Computed values

Task: estimate the WC result for LiMgH2 (P4/mmm) (at 10 GPa).
Answer: mean density of states in a window of roughly ±0.2 eV centred on EF 0.202 states/eV per atom and Fermi velocity averaged over the Fermi surface 6.626 10⁵ m/s

Q: What does r2SCAN+rVV10 give for intermetallic IrPtCu₆ (P6̄m2)?
A: The mean density of states in a window of roughly ±0.2 eV centred on EF is 0.555 states/eV per atom.

Task: estimate the DFT (PBE) result for intermetallic LuYOsZn (F4̄3m).
Answer: mean density of states in a window of roughly ±0.2 eV centred on EF 0.577 states/eV per atom and Fermi velocity averaged over the Fermi surface 5.118 10⁵ m/s

Q: What does DFT (PBEsol) give for Mn₂Sb (manganese antimonide) (P4/nmm) (ferromagnetic)?
A: The mean density of states in a window of roughly ±0.2 eV centred on EF is 0.948 states/eV per atom, the spin polarization P close to the Fermi level is -5.97 % and the largest local magnetic moment (spin contribution) is 2.858 Bohr magnetons.
In experiments on Mn2Sb (Cu2Sb type, P4/nmm), the ordered moment is 3.87 μB (for Mn, site M(II)).

Task: estimate the revTPSS result for WMo2C3 (P-6m2).
Answer: mean density of states in a window of roughly ±0.2 eV centred on EF 0.194 states/eV per atom

Task: estimate the SCAN result for In₂AlP₂Sb (I4mm).
Answer: mean density of states in a window of roughly ±0.2 eV centred on EF 0.316 states/eV per atom

Q: What does DFT (PBEsol) give for a two-dimensional (2D) nanosheet of NbWTe₄ (niobium tungsten telluride)?
A: The mean density of states in a window of roughly ±0.2 eV centred on EF is 0.677 states/eV per atom.

Q: What does DFT (PBEsol) give for intermetallic Re₃V₃Pt₂ (P6̄m2) (in the Re₃Mn₃Pt₂ lattice)?
A: The mean density of states in a window of roughly ±0.2 eV centred on EF is 1.100 states/eV per atom.

Q: What does DFT (PBE) give for ordered Sn₀.₁Ge₀.₉ (Imm2) (remark: doubtful)?
A: The mean density of states in a window of roughly ±0.2 eV centred on EF is 0.039 states/eV per atom.

Task: estimate the RPBE result for MnFeNi (P3m1).
Answer: mean density of states in a window of roughly ±0.2 eV centred on EF 1.227 states/eV per atom and Fermi velocity averaged over the Fermi surface 2.886 10⁵ m/s

Task: estimate the DFT (PBE) result for Co₂CS (Pmn2₁).
Answer: mean density of states in a window of roughly ±0.2 eV centred on EF 0.772 states/eV per atom

Task: estimate the optB88-vdW result for intermetallic AuCuSn₂ (P3̄m1).
Answer: mean density of states in a window of roughly ±0.2 eV centred on EF 0.319 states/eV per atom

Task: estimate the r2SCAN meta-GGA result for Co₃PdSi₄ (cobalt palladium silicide) (R3) (uniaxially strained by +1% along [0001]).
Answer: mean density of states in a window of roughly ±0.2 eV centred on EF 0.414 states/eV per atom, E_strain 0.964 meV/atom and uniaxial stress (+ tensile, − compressive) 2.587 GPa

Task: estimate the revTPSS result for Na₄Au₂CS (Amm2) (remark: doubtful).
Answer: mean density of states in a window of roughly ±0.2 eV centred on EF 0.038 states/eV per atom

Q: What does DFT (PBEsol) give for WB₄ (tungsten boride) (Immm) ((001) in-plane biaxial strain of -1.5%)?
A: The mean density of states in a window of roughly ±0.2 eV centred on EF is 0.086 states/eV per atom, the E_strain is 8.497 meV/atom and the avg. in-plane stress (+ = tension) is -11.07 GPa.

Task: estimate the SCAN result for Ru2Pt (Immm).
Answer: mean density of states in a window of roughly ±0.2 eV centred on EF 0.756 states/eV per atom and Fermi velocity averaged over the Fermi surface 5.194 10⁵ m/s

Q: What does r2SCAN meta-GGA give for LuGe₂ (lutetium germanide) (Cmmm)?
A: The mean density of states in a window of roughly ±0.2 eV centred on EF is 0.340 states/eV per atom.

Q: What does DFT-LDA give for CSi3 (P3m1)?
A: The mean density of states in a window of roughly ±0.2 eV centred on EF is 0.243 states/eV per atom and the Fermi velocity averaged over the Fermi surface is 5.551 10⁵ m/s.

Task: estimate the DFT (PBEsol) result for intermetallic TiPt₃ (Pm3̄m) (in the TiCo₃ lattice) (remark: doubtful).
Answer: mean density of states in a window of roughly ±0.2 eV centred on EF 0.435 states/eV per atom

Q: What does r2SCAN meta-GGA give for Au2PbP2 (Cmcm) (+1.5% biaxial strain in the (010) plane)?
A: The mean density of states in a window of roughly ±0.2 eV centred on EF is 0.344 states/eV per atom.

Q: What does r2SCAN meta-GGA give for TaCu2Al (P4mm)?
A: The mean density of states in a window of roughly ±0.2 eV centred on EF is 0.370 states/eV per atom and the Fermi velocity averaged over the Fermi surface is 6.014 10⁵ m/s.

Q: What does r2SCAN meta-GGA give for Sc₂TaNbSe₆ (scandium tantalum niobium selenide) (R3) ((0001) in-plane biaxial strain of +3%)?
A: The mean density of states in a window of roughly ±0.2 eV centred on EF is 0.533 states/eV per atom.

Task: estimate the DFT (PBE) result for MgY₂GeS₆ (P6̄m2) (pressurized to 8 GPa).
Answer: mean density of states in a window of roughly ±0.2 eV centred on EF 0.278 states/eV per atom

Q: What does r2SCAN meta-GGA give for PdPtAsI (P3m1)?
A: The mean density of states in a window of roughly ±0.2 eV centred on EF is 0.624 states/eV per atom.

Q: What does MS2 give for AlCo (R-3m)?
A: The mean density of states in a window of roughly ±0.2 eV centred on EF is 0.612 states/eV per atom, the Fermi velocity averaged over the Fermi surface is 4.639 10⁵ m/s, the spin polarization P close to the Fermi level is -35.50 % and the largest local magnetic moment (spin contribution) is 0.922 Bohr magnetons.

Task: estimate the DFT (PBE) result for intermetallic LiAgSn₂ (P3̄m1) (pressurized to 1 GPa).
Answer: mean density of states in a window of roughly ±0.2 eV centred on EF 0.384 states/eV per atom and Fermi velocity averaged over the Fermi surface 9.654 10⁵ m/s

Q: What does DFT-LDA give for intermetallic NaPdGa₈ (C2/m) (remark: doubtful)?
A: The mean density of states in a window of roughly ±0.2 eV centred on EF is 0.297 states/eV per atom.

Q: What does DFT (PBEsol) give for intermetallic AuAg₃In₃Ga (Amm2) ((010) in-plane biaxial strain of -3%)?
A: The mean density of states in a window of roughly ±0.2 eV centred on EF is 0.352 states/eV per atom.

Q: What does DFT (PBEsol) give for Pd₅InP (palladium indium phosphide) (P4/mmm)?
A: The mean density of states in a window of roughly ±0.2 eV centred on EF is 0.161 states/eV per atom.

Q: What does DFT (PBE) give for HgPbO₃ (mercury lead oxide) (R32) ((0001) in-plane biaxial strain of +2%) (remark: doubtful)?
A: The mean density of states in a window of roughly ±0.2 eV centred on EF is 0.143 states/eV per atom.

Q: What does DFT-LDA give for Hf₃Co₃GeSi₂ (P6̄) (in the Ti₃Co₃GeSi₂ lattice)?
A: The mean density of states in a window of roughly ±0.2 eV centred on EF is 0.589 states/eV per atom.

Task: estimate the DFT-LDA result for intermetallic CuCo₇ (P4/mmm).
Answer: mean density of states in a window of roughly ±0.2 eV centred on EF 1.192 states/eV per atom, spin polarization P close to the Fermi level -69.27 % and largest local magnetic moment (spin contribution) 1.607 Bohr magnetons